Calculated properties

When diffusion of interstitial sulfur in trigonal ditantalum nitride (P-31m) (S on the N site with that N atom displaced, fastest direction, in the (001) plane, 1 bar S₂, dilute limit, no compound formation) is calculated with PBEsol + harmonic transition-state theory on rescaled r²SCAN geometries and vibrations (remark: not checked against measurements; the lowest interstitial has a host atom off its site, which may take a high barrier to reach; in the undisturbed crystal it would dissolve less, bind to vacancies more strongly and perhaps move faster; one saddle of the network is mostly a move of host atoms, with an assumed prefactor; reaching this path from the most stable site may cost more), the base-10 logarithm of the permeability in atoms per meter per second at 100 °C is -32.8, the base-10 logarithm of the permeability in atoms per meter per second at 400 °C is -10.6 and the base-10 logarithm of the permeability in atoms per meter per second at 800 °C is -0.2.
When Cl migration by the interstitial mechanism in NbB2 (P6/mmm) (in the fastest direction, along [001], under 1 bar of Cl2, as if the solution stayed dilute and no compound formed) is calculated with PBEsol + harmonic transition-state theory on rescaled r²SCAN geometries and vibrations (remark: not checked against measurements; the real crystal is probably full of vacancies, unlike this ideal one; the small cell strains the interstitial, raising its energy; the small cell strains the saddle, raising its energy), the base-10 logarithm of the permeability in atoms per meter per second at 100 °C is -142.8, the base-10 logarithm of the permeability in atoms per meter per second at 400 °C is -71.6 and the base-10 logarithm of the permeability in atoms per meter per second at 800 °C is -38.5.
We ran r²SCAN+rVV10 + harmonic transition-state theory on rescaled r²SCAN geometries and vibrations on diffusion of interstitial bromine in cubic tungsten mononitride (Pm-3m) (lowest-energy state has Br occupying a N site with that N displaced, partial pressures of HBr and H₂ both 1 bar, assuming dilute solution and no compound) (remark: not checked against measurements; the lowest interstitial has a host atom off its site, which may take a high barrier to reach; in the undisturbed crystal it would dissolve less, bind to vacancies much more strongly and perhaps move faster; the small cell strains the interstitial, raising its energy; one saddle of the network is mostly a move of host atoms, with an assumed prefactor; a lower path may have been missed) and found that its base-10 logarithm of the permeability in atoms per meter per second at 100 °C is -128.1, its base-10 logarithm of the permeability in atoms per meter per second at 400 °C is -63.8 and its base-10 logarithm of the permeability in atoms per meter per second at 800 °C is -33.9.
We ran r²SCAN + harmonic transition-state theory on Ar migration by the interstitial mechanism in Ti2AlC (P63/mmc) (on the way Ar takes a site of Al and pushes that atom out, in the fastest direction, within the (001) plane, under 1 bar of Ar, as if the solution stayed dilute and no compound formed) (remark: not checked against measurements; one hop wasn't confirmed by a DFT saddle, so a barrier may be higher; a lower path may have been missed) and found that its base-10 logarithm of the permeability in atoms per meter per second at 100 °C is -71.7, its base-10 logarithm of the permeability in atoms per meter per second at 400 °C is -32.9 and its base-10 logarithm of the permeability in atoms per meter per second at 800 °C is -14.8.
We ran PBEsol + harmonic transition-state theory on rescaled r²SCAN geometries and vibrations on F migration by the interstitial mechanism in RuO2 (P42/mnm) (in the fastest direction, along [001], under 1 bar of F2, as if the solution stayed dilute and no compound formed) (remark: not checked against measurements; run without spin, though r2SCAN would give the crystal moments; one saddle of the network is mostly a move of host atoms, with an assumed prefactor; an unconverged hop may be higher; a lower path may have been missed) and found that its base-10 logarithm of the permeability in atoms per meter per second at 100 °C is -7.6, its base-10 logarithm of the permeability in atoms per meter per second at 400 °C is 3.7 and its base-10 logarithm of the permeability in atoms per meter per second at 800 °C is 9.0.
We ran RPBE + harmonic transition-state theory on rescaled r²SCAN geometries and vibrations on O migration by the interstitial mechanism in Ta2C (P-3m1) (in the fastest direction, within the (001) plane, under 1 bar of O2, as if the solution stayed dilute and no compound formed) (remark: not checked against measurements; one saddle of the network is mostly a move of host atoms, with an assumed prefactor; beyond the dilute limit, so only a formal value) and found that its base-10 logarithm of the permeability in atoms per meter per second at 100 °C is 18.0, its base-10 logarithm of the permeability in atoms per meter per second at 400 °C is 17.8 and its base-10 logarithm of the permeability in atoms per meter per second at 800 °C is 17.7.
We ran RPBE + harmonic transition-state theory on rescaled r²SCAN geometries and vibrations on diffusion of interstitial carbon in cubic trimolybdenum silicide (Pm-3n) (p(CH₄) = p(H₂) = 1 bar, assuming a dilute solution and no compound formation) (remark: not checked against measurements) and found that its base-10 logarithm of the permeability in atoms per meter per second at 100 °C is -35.4, its base-10 logarithm of the permeability in atoms per meter per second at 400 °C is -7.1 and its base-10 logarithm of the permeability in atoms per meter per second at 800 °C is 6.2.
When diffusion of interstitial sulfur in tetragonal iridium oxide (P4₂/mnm) (parallel to [001], the direction of highest diffusivity, in S₂ gas at 1 bar, treated as a dilute solid solution with no compound phases, at equilibrium S replaces one O and pushes it off its site) is calculated with r²SCAN + harmonic transition-state theory (remark: not checked against measurements), the base-10 logarithm of the permeability in atoms per meter per second at 100 °C is -52.8, the base-10 logarithm of the permeability in atoms per meter per second at 400 °C is -21.6 and the base-10 logarithm of the permeability in atoms per meter per second at 800 °C is -7.1.
We ran PBEsol + harmonic transition-state theory on rescaled r²SCAN geometries and vibrations on diffusion of interstitial boron in hexagonal vanadium aluminum carbide (P6₃/mmc) (fastest diffusion direction, in the (001) plane, p(B₂H₆) = p(H₂) = 1 bar, assuming a dilute solution and no compound formation) (remark: not checked against measurements) and found that its base-10 logarithm of the permeability in atoms per meter per second at 100 °C is -5.7, its base-10 logarithm of the permeability in atoms per meter per second at 400 °C is 9.0 and its base-10 logarithm of the permeability in atoms per meter per second at 800 °C is 16.0.
When diffusion of interstitial bromine in hexagonal tantalum nitride (P-62m) (parallel to [001], the direction of highest diffusivity, in Br₂ gas at 1 bar, treated as a dilute solid solution with no compound phases, at equilibrium Br replaces one N and pushes it off its site) is calculated with PBEsol + harmonic transition-state theory on rescaled r²SCAN geometries and vibrations (remark: not checked against measurements; the small cell strains the interstitial, raising its energy; the small cell strains the saddle, raising its energy; one saddle of the network is mostly a move of host atoms, with an assumed prefactor; a lower path may have been missed), the base-10 logarithm of the permeability in atoms per meter per second at 100 °C is -148.3, the base-10 logarithm of the permeability in atoms per meter per second at 400 °C is -74.4 and the base-10 logarithm of the permeability in atoms per meter per second at 800 °C is -40.2.
When B migration by the interstitial mechanism in CoSi2 (Fm-3m) (at rest B takes a site of Co and pushes that atom out, under 1 bar each of B2H6 and H2, as if the solution stayed dilute and no compound formed) is calculated with PBEsol + harmonic transition-state theory on rescaled r²SCAN geometries and vibrations (remark: not checked against measurements; the lowest interstitial has a host atom off its site, which may take a high barrier to reach; in the undisturbed crystal it would dissolve less, bind to vacancies much more strongly and perhaps move faster; reaching this path from the most stable site may cost more; beyond the dilute limit, so only a formal value), the base-10 logarithm of the permeability in atoms per meter per second at 100 °C is -11.7, the base-10 logarithm of the permeability in atoms per meter per second at 400 °C is 6.2 and the base-10 logarithm of the permeability in atoms per meter per second at 800 °C is 14.6.
We ran RPBE + harmonic transition-state theory on rescaled r²SCAN geometries and vibrations on diffusion of interstitial phosphorus in cubic OsAl (Pm-3m) (p(PH₃) = p(H₂) = 1 bar, assuming a dilute solution and no compound formation) (remark: not checked against measurements) and found that its base-10 logarithm of the permeability in atoms per meter per second at 100 °C is -32.1, its base-10 logarithm of the permeability in atoms per meter per second at 400 °C is -7.4 and its base-10 logarithm of the permeability in atoms per meter per second at 800 °C is 4.1.
When diffusion of interstitial carbon in hexagonal zirconium diboride (P6/mmm) (C replacing and ejecting B, fastest direction in the (001) plane, under 1 bar CH₄ + 1 bar H₂, assuming dilute solution and no compound) is calculated with r²SCAN + harmonic transition-state theory (remark: not checked against measurements), the base-10 logarithm of the permeability in atoms per meter per second at 100 °C is -63.4, the base-10 logarithm of the permeability in atoms per meter per second at 400 °C is -22.7 and the base-10 logarithm of the permeability in atoms per meter per second at 800 °C is -3.5.
When diffusion of interstitial iodine in tetragonal dititanium nitride (P4₂/mnm) (parallel to [001], where diffusion is fastest, HI and H₂ partial pressures of 1 bar each, dilute-solution approximation, ignoring compound formation) is calculated with r²SCAN + harmonic transition-state theory (remark: not checked against measurements; the lowest interstitial has a host atom off its site, which may take a high barrier to reach; in the undisturbed crystal it would dissolve less, bind to vacancies more strongly and perhaps move faster; the small cell strains the interstitial, raising its energy; the small cell strains the saddle, raising its energy; one saddle of the network is mostly a move of host atoms, with an assumed prefactor; reaching this path from the most stable site may cost more), the base-10 logarithm of the permeability in atoms per meter per second at 100 °C is -85.3, the base-10 logarithm of the permeability in atoms per meter per second at 400 °C is -40.2 and the base-10 logarithm of the permeability in atoms per meter per second at 800 °C is -19.2.
We ran RPBE + harmonic transition-state theory on rescaled r²SCAN geometries and vibrations on diffusion of interstitial chlorine in hexagonal niobium nitride (P-6m2) (Cl on the N site with that atom kicked out in the ground state, along the fastest diffusion direction, [001], HCl and H₂ at 1 bar each, assuming a dilute solution and no compound formation) (remark: not checked against measurements; the small cell strains the interstitial, raising its energy; the small cell strains the saddle, raising its energy; a lower path may have been missed; reaching this path from the most stable site may cost more) and found that its base-10 logarithm of the permeability in atoms per meter per second at 100 °C is -148.7, its base-10 logarithm of the permeability in atoms per meter per second at 400 °C is -74.8 and its base-10 logarithm of the permeability in atoms per meter per second at 800 °C is -40.4.
When Br migration by the interstitial mechanism in HfN (Fm-3m) (at rest Br takes a site of N and pushes that atom out, under 1 bar of Br2, as if the solution stayed dilute and no compound formed) is calculated with PBEsol + harmonic transition-state theory on rescaled r²SCAN geometries and vibrations (remark: not checked against measurements; the small cell strains the interstitial, raising its energy; the small cell strains the saddle, raising its energy), the base-10 logarithm of the permeability in atoms per meter per second at 100 °C is -154.1, the base-10 logarithm of the permeability in atoms per meter per second at 400 °C is -77.8 and the base-10 logarithm of the permeability in atoms per meter per second at 800 °C is -42.4.
We ran PBEsol + harmonic transition-state theory on rescaled r²SCAN geometries and vibrations on diffusion of interstitial boron in hexagonal hafnium (P6₃/mmc) (fastest diffusion direction, in the (001) plane, p(B₂H₆) = p(H₂) = 1 bar, assuming a dilute solution and no compound formation) (remark: the same calculation in r2SCAN missed its lab check on diffusivities; beyond the dilute limit, so only a formal value) and found that its base-10 logarithm of the permeability in atoms per meter per second at 100 °C is 9.8, its base-10 logarithm of the permeability in atoms per meter per second at 400 °C is 18.0 and its base-10 logarithm of the permeability in atoms per meter per second at 800 °C is 21.9.
We ran PBEsol + harmonic transition-state theory on rescaled r²SCAN geometries and vibrations on diffusion of interstitial chlorine in hexagonal vanadium nitride (P-6m2) (parallel to [001], the direction of highest diffusivity, in Cl₂ gas at 1 bar, treated as a dilute solid solution with no compound phases, at equilibrium Cl replaces one N and pushes it off its site) (remark: not checked against measurements; the lowest interstitial has a host atom off its site, which may take a high barrier to reach; in the undisturbed crystal it would dissolve less, bind to vacancies much more strongly and perhaps move faster; the small cell strains the interstitial, raising its energy; the small cell strains the saddle, raising its energy; one saddle of the network is mostly a move of host atoms, with an assumed prefactor; a lower path may have been missed) and found that its base-10 logarithm of the permeability in atoms per meter per second at 100 °C is -162.3, its base-10 logarithm of the permeability in atoms per meter per second at 400 °C is -82.0 and its base-10 logarithm of the permeability in atoms per meter per second at 800 °C is -44.7.
We ran PBEsol + harmonic transition-state theory on rescaled r²SCAN geometries and vibrations on diffusion of interstitial phosphorus in orthorhombic titanium disilicide (Fddd) (between jumps P replaces a lattice Si and forces it out, transport along [100], where it is fastest, lattice parameters a, b, c in increasing order, exposed to P2 at 1 bar, extrapolated from the dilute regime ignoring compound formation) (remark: not checked against measurements; the lowest interstitial has a host atom off its site, which may take a high barrier to reach; in the undisturbed crystal it would dissolve less, bind to vacancies more strongly and perhaps move faster; one saddle of the network is mostly a move of host atoms, with an assumed prefactor; an unconverged hop may be higher) and found that its base-10 logarithm of the permeability in atoms per meter per second at 100 °C is -0.7.
We ran PBEsol + harmonic transition-state theory on rescaled r²SCAN geometries and vibrations on diffusion of interstitial oxygen in cubic zirconium carbide (Fm-3m) (lowest-energy state has O occupying a C site with that C displaced, partial pressures of H₂O and H₂ both 1 bar, assuming dilute solution and no compound) (remark: not checked against measurements; reaching this path from the most stable site may cost more) and found that its base-10 logarithm of the permeability in atoms per meter per second at 100 °C is -28.0, its base-10 logarithm of the permeability in atoms per meter per second at 400 °C is -6.3 and its base-10 logarithm of the permeability in atoms per meter per second at 800 °C is 3.8.
When diffusion of interstitial helium in tetragonal tungsten disilicide (I4/mmm) ((001) plane, fastest direction, P_He = 1 bar, dilute-solution assumption, ignoring compound formation) is calculated with r²SCAN + harmonic transition-state theory (remark: not checked against measurements), the base-10 logarithm of the permeability in atoms per meter per second at 100 °C is -71.0, the base-10 logarithm of the permeability in atoms per meter per second at 400 °C is -32.2 and the base-10 logarithm of the permeability in atoms per meter per second at 800 °C is -14.1.
When diffusion of interstitial iodine in cubic nickel monoaluminide (Pm-3m) (I replacing Al at rest, the Al atom kicked out, gas reference I2 at 1 bar, dilute, no compounds formed) is calculated with r²SCAN+rVV10 + harmonic transition-state theory on rescaled r²SCAN geometries and vibrations (remark: not checked against measurements; the lowest interstitial has a host atom off its site, which may take a high barrier to reach; the small cell strains the interstitial, raising its energy; the small cell strains the saddle, raising its energy; one saddle of the network is mostly a move of host atoms, with an assumed prefactor; reaching this path from the most stable site may cost more), the base-10 logarithm of the permeability in atoms per meter per second at 100 °C is -124.6, the base-10 logarithm of the permeability in atoms per meter per second at 400 °C is -61.2 and the base-10 logarithm of the permeability in atoms per meter per second at 800 °C is -31.8.
When S migration by the interstitial mechanism in RhAl (Pm-3m) (under 1 bar each of H2S and H2, as if the solution stayed dilute and no compound formed) is calculated with PBEsol + harmonic transition-state theory on rescaled r²SCAN geometries and vibrations (remark: not checked against measurements; the small cell strains the interstitial, raising its energy; the small cell strains the saddle, raising its energy), the base-10 logarithm of the permeability in atoms per meter per second at 100 °C is -61.8, the base-10 logarithm of the permeability in atoms per meter per second at 400 °C is -25.4 and the base-10 logarithm of the permeability in atoms per meter per second at 800 °C is -8.4.
We ran r²SCAN+rVV10 + harmonic transition-state theory on rescaled r²SCAN geometries and vibrations on diffusion of interstitial iodine in cubic palladium (Fm-3m) (p(HI) = p(H₂) = 1 bar, assuming a dilute solution and no compound formation) (remark: not checked against measurements; run without spin, though r2SCAN would give the crystal moments; the small cell strains the interstitial, raising its energy; the small cell strains the saddle, raising its energy; one saddle of the network is mostly a move of host atoms, with an assumed prefactor) and found that its base-10 logarithm of the permeability in atoms per meter per second at 100 °C is -46.7, its base-10 logarithm of the permeability in atoms per meter per second at 400 °C is -17.8 and its base-10 logarithm of the permeability in atoms per meter per second at 800 °C is -4.4.